formula, symmetry, system, observed, method, remark, surface energy [J/m²]
Sb4O4BrF3, #7, (110) surface plane, -, r2SCAN+rVV10, -, 0.25
LiAlGe6, #2, (21-3) surface plane, -, r2SCAN+rVV10, -, 1.13
ScCuAl4, #123, (116) surface plane, -, r2SCAN meta-GGA, -, 1.25
CuNi5S4, #5, "(10-1) surface plane, no spin", -, DFT (PBEsol), -, 0.97
Sn3Ge5Si2O20, #3, (021) surface plane, -, r2SCAN meta-GGA, -, 1.33
silicon carbide, #173, (10-10) surface plane, SiC (phase not stated): mean surface energy 2.8 J/m² (ceramic), r2SCAN meta-GGA, -, 2.57
LiMgMn2GeAs, Pmm2, (011) surface, -, r2SCAN meta-GGA, -, 0.71
PdGa2, #225, (210) surface plane, -, r2SCAN meta-GGA, perhaps lowered by a distortion, 1.03
(S6)(As4O6), R-3m, (10-14) surface, -, r2SCAN+rVV10, -, 0.13
ZnBeSiO4, #146, (11-20) surface plane, -, r2SCAN meta-GGA, -, 1.40
Y5GeTe4, I4/m, (110) surface, -, r2SCAN+rVV10, -, 0.76
rhombohedral barium titanate, -, (10-10) surface plane, -, r2SCAN meta-GGA, -, 1.00
ScTaB4, #71, (112) surface plane, -, r2SCAN meta-GGA, -, 2.88
MgZrOsSn, F-43m, (210) surface, -, r2SCAN meta-GGA, -, 1.47
LiLaMg2, Cmcm, (131) surface, -, r2SCAN meta-GGA, -, 0.74
HfCl, P4/nmm, (001) surface, -, r2SCAN+D4, -, 0.12
dolomite-type MgSn(BO3)2, -, (10-14) surface plane, -, r2SCAN meta-GGA, -, 1.06
MgPtO3, #12, (111) surface plane, -, r2SCAN meta-GGA, -, 1.39
Lu3YC3, R3c, (12-32) surface, -, r2SCAN meta-GGA, may be polar, 1.67
NaAgIn2Se4, #13, (011) surface plane, -, r2SCAN+rVV10, -, 0.52
Cu3GeS4, #215, (111) surface plane, -, r2SCAN+rVV10, -, 0.45
Li3Nd2(BO3)3, #14, (001) surface plane, -, r2SCAN+rVV10, -, 1.24
CsPrCuTe3, #63, (132) surface plane, -, r2SCAN+rVV10, -, 0.40
Nb5TcNi2B6, #8, "(20-1) surface plane, no spin", -, r2SCAN meta-GGA, -, 3.18